Within DFT-r2SCAN, the (0001) intermetallic YV6Sn6 surface in No. 191 (outermost layer 2 Sn, subsurface Sn) is found to have a work function of 4.68 eV.